| Formula | Case | Theory | Remark | Result |
|---|---|---|---|---|
| adsorbate-free Co (0001) facet | surface Co atom (bonded to 2 H and 9 Co; 0.1 Å above the adsorbate-free surface's top heavy atom) beside reacted Si2H6 (split into H4Si2 (on Co) and 2 × H (on Co)), surface concentration Γ = 1.19 nm⁻² | PBEsol ΔSCF on r2SCAN+rVV10 geometries | its lab check passed, but had no case like this; other products may be lower; about the mean of a spin-split line | core-level Co 2p3/2 binding-energy shift (relative to the substrate's own line) -0.17 eV |
| adsorbate-free CoSi$_{2}$(111) cut to expose an intact Si-Co-Si sandwich layer | Co atom (bonded to 7 C, and to Si of the surface) of intact adsorbed CoCp(CO)2, surface concentration Γ = 0.91 nm⁻² | r2SCAN ΔSCF on r2SCAN+rVV10 geometries | its lab check passed, but had no case like this; partly dissociated, with a bond stretched by over 18%; less sure for a transition metal in a compound | core-level Co 2p3/2 binding-energy shift (relative to the substrate's own line) 1.08 eV; initial-state part of the Co 2p3/2 shift (relative to the substrate's own line) 1.26 eV; final-state (screening) part of the Co 2p3/2 shift (relative to the substrate's own line) -0.18 eV |